Simulation summary

GGA-PBEsol run on ordered Rb0.25K0.75Bi2 (space group P-4m2) (remark: doubtful) finished: density of states within about 0.4 eV of the Fermi level = 0.489 states/eV per atom
revPBE run on CuSrP (space group P6_3/mmc) finished: density of states within about 0.4 eV of the Fermi level = 0.122 states/eV per atom
PBE+D3(BJ) run on Li2F (space group P-3m1) finished: density of states within about 0.4 eV of the Fermi level = 0.129 states/eV per atom
DFT-LDA run on nickel monoaluminide (space group R-3m) finished: density of states within about 0.4 eV of the Fermi level = 0.493 states/eV per atom
DFT-LDA run on Mo3CP2 (space group R32), O substituting for C, 1 in 4 finished: density of states within about 0.4 eV of the Fermi level = 0.541 states/eV per atom
GGA-PBEsol run on CrTiN2 (space group P4/mmm), point defect Fe_Cr, sublattice concentration 1/8 finished: density of states within about 0.4 eV of the Fermi level = 0.465 states/eV per atom, spin polarisation near the Fermi level = 12.69 %, net spin moment of the cell = 19.78 μB, largest spin moment on one atom = 2.722 μB
GGA-PBEsol run on B-phase vanadium dioxide(100) surface, 17.2 Å slab finished: density of states within about 0.4 eV of the Fermi level = 0.404 states/eV per atom, spin polarisation near the Fermi level = 84.96 %, largest spin moment on one atom = 1.374 μB
GGA-PBEsol run on W2NbCrN4 (space group P3m1), S substituting for N (site 6 of 8), 12.5% S finished: density of states within about 0.4 eV of the Fermi level = 0.522 states/eV per atom
r2SCAN+rVV10 run on GaTi2As3 (space group P-6m2) finished: density of states within about 0.4 eV of the Fermi level = 0.409 states/eV per atom
r2SCAN meta-GGA run on RhLaSi3 (space group I4mm), neutral point defect Si_i, 25 atoms/cell finished: density of states within about 0.4 eV of the Fermi level = 0.331 states/eV per atom
DFT-LDA run on Al2CaCGe (space group P3m1), neutral point defect v_Ge, 30 atoms/cell finished: density of states within about 0.4 eV of the Fermi level = 0.268 states/eV per atom
GGA-PBE run on ordered Hf0.25Ti0.75N (space group Cmmm) finished: density of states within about 0.4 eV of the Fermi level = 0.410 states/eV per atom
r2SCAN meta-GGA run on CsCl-type AlIr (remark: doubtful) finished: density of states within about 0.4 eV of the Fermi level = 0.221 states/eV per atom
DFT-LDA run on rock-salt lanthanum antimonide (space group Fm-3m), neutral point defect H_i, 32 atoms/cell finished: density of states within about 0.4 eV of the Fermi level = 0.212 states/eV per atom
revTPSS run on Hf3Zr5C2N6 (space group Pm) finished: density of states within about 0.4 eV of the Fermi level = 0.278 states/eV per atom
r2SCAN meta-GGA run on TaNbAsP (space group Cm), Zr substituting for Nb (next to 2 As and 4 P), under -0.75% of biaxial strain in the (010) plane (on the ordered crystal's own axes), 25% Zr (remark: doubtful) finished: density of states within about 0.4 eV of the Fermi level = 0.299 states/eV per atom
LAK run on WHfN2 (space group P-6m2), point defect O_N, doped with 5.56% oxygen finished: density of states within about 0.4 eV of the Fermi level = 0.203 states/eV per atom
GGA-PBEsol run on Ni3PtSi8 (space group P4/mmm), point defect Pd_Ni (site 1 of 2), sublattice concentration 1/6 finished: density of states within about 0.4 eV of the Fermi level = 0.305 states/eV per atom
GGA-PBEsol run on VTaH (space group Cm) finished: density of states within about 0.4 eV of the Fermi level = 0.618 states/eV per atom
PW91 run on Ni2CoS4 (space group I4_1/amd) finished: density of states within about 0.4 eV of the Fermi level = 0.558 states/eV per atom
GGA-PBEsol run on VTiHfN3 (space group P3m1), neutral point defect Va_Hf, 24 atoms/cell finished: density of states within about 0.4 eV of the Fermi level = 0.390 states/eV per atom
r2SCAN meta-GGA run on HfNi4AsP (space group Cmmm) finished: density of states within about 0.4 eV of the Fermi level = 0.657 states/eV per atom, energy of mixing from HfNi4As2 and HfNi4P2 in the P42/mnm structure = 3.591 meV/atom
GGA-PBEsol run on Zr6CN5 (space group P-3m1) finished: density of states within about 0.4 eV of the Fermi level = 0.300 states/eV per atom
GGA-PBEsol run on Ru2NbTi (space group P4/mmm), neutral point defect v_Ti, 32 atoms/cell finished: density of states within about 0.4 eV of the Fermi level = 0.582 states/eV per atom